Q: What does vdW-DF-C09 give for BaMoWO<sub>6</sub> (P312) (remark: doubtful: it includes the strain energy of another functional's geometry)?
A: The energy of mixing from BaW2O6 and BaMo2O6 in the P-31m structure is -34.24 meV/atom.